crystal, system, method, remark, result
Cu substituting for Co at the Σ5 (310)[001] symmetric tilt grain boundary in fluorite CoSi2, one solute atom per 0.89 nm², r²SCAN, not checked against measurements, segregation energy from a substitutional site in bulk CoSi2 (negative if bound) (most stable site) -0.77 eV
Mn substituting for Co at the coincidence interface of Si-terminated CoSi2(111) with β-Si3N4(0001), "substituting on the most open Co site, one solute atom per 0.49 nm², matched at 4:1 surface cells, rotated by 0°, Si3N4 strained by -1.2% and -1.2%", r²SCAN, "not checked against measurements; an idealized interface, with no sites tried inside the Si3N4", segregation energy from a substitutional site in bulk CoSi2 (negative if bound) -0.59 eV
Co substituting for Si at the coincidence interface of Si-terminated CoSi2(111) with Ta-terminated WC-type TaN(0001), "substituting for Si 2.5 Å from the interface plane, one antisite atom per 0.86 nm², matched at 7:12 surface cells, rotated by 10.9°, TaN strained by -2.2% and -2.2%", r²SCAN, "not checked against measurements; an idealized interface, with no sites tried inside the TaN", segregation energy from a substitutional site in bulk CoSi2 (negative if bound) -0.19 eV